Within HSEsol, a freestanding sheet of ordered Hf0.5Zr0.5STe in P2/m, No. 10 (1 layer) is found to have a vacuum work function of 5.06 eV. Within LDA, ordered LuMo0.5W0.5N3 in R3, No. 146 is found to have a calculated band gap of 1.46 eV. Experiment gives HfO2 (phase not stated) an electron affinity of 2.5 eV. A (1 0 0) slab of m-hafnium(IV) oxide (5.0 Å film) was studied in r2SCAN+SOC, where its conduction band minimum below the vacuum level equals 3.45 eV. Within r2SCAN+rVV10, substitutional Ga on the Ge site (site 3 of 4) in ordered GeS0.25Se0.75 in Pm, No. 6 (25% Ga) (remark: doubtful: the cells may differ in a second way, such as a distortion that only some of them made, so their differences needn't come from the stated change) is found to have a ΔV_atom/V_atom of -1.780 %. Within PBEsol, a neutral In-on-Na antisite in NaCd2InS4 in I-42m (32-atom cell, from the pure elements) is found to have an E_f of 2.37 eV. The (100) surface of BiCoO3 in Pnma (10.9 Å film) was studied in r2SCAN+rVV10, where its calculated minimum direct energy gap equals 0.588 eV. Within BLYP, the (100) surface of NaMg2AlS4 in I-42m (9.0 Å film) is found to have an ionisation energy of 5.69 eV. Within SOGGA, PbSn3Si2 in I-4m2, No. 119 is found to have an average volume per atom of 29.9 Å3/atom. Within r2SCAN, a (1 0 0) slab of LiNa2PSe4 in I-4, No. 82 (14.2 Å film) is found to have a surface energy γ of 0.23 J/m2. Substitutional F on the S site in 1T-vanadium(IV) sulfide (25% F) was studied in rVV10, where its average DOS within approximately ±0.4 eV of the Fermi level equals 0.710 states/eV per atom, its near-EF spin polarization equals 57.61 %, its total magnetization of the cell equals 2.517 μ_B and its highest spin moment of any atom equals 1.682 μ_B. A (0 1 0) slab of Sn2BaCs2S4 in C2/m, No. 12 (4.1 Å film) was studied in HISS, where its conduction band minimum below the vacuum level equals 2.39 eV. GaNiPdMn in I-4m2, No. 119 was studied in PBEsol, where its E_form equals -0.33 eV atom⁻¹. Within r2SCAN, a neutral Ir vacancy (next to 12 Ir) in Ir3Ni in P-6m2 (36-atom cell) is found to have an average outward breathing displacement of the defect's nearest neighbours of -0.055 Å and a max. displacement of host atoms of 0.066 Å. Within PBEsol, Cd5Se2STe2 in Imm2 is found to have an E_form of -0.48 eV atom⁻¹. Within PBEsol, a (11-20) slab of Bi2AuPt in R-3m, No. 166 (4.0 Å film) is found to have an average DOS within approximately ±0.2 eV of the Fermi level of 0.437 states/eV per atom. Within r2SCAN, Hf3ZrCo4Ni4In4 in P-43m is found to have an average DOS within approximately ±0.4 eV of the Fermi level of 0.290 states/eV per atom, a near-EF spin polarization of 31.78 %, a highest spin moment of any atom of 1.575 μ_B and an E_mix (ref. HfCoNiIn and ZrCoNiIn, both F-43m) of 0.134 meV/atom.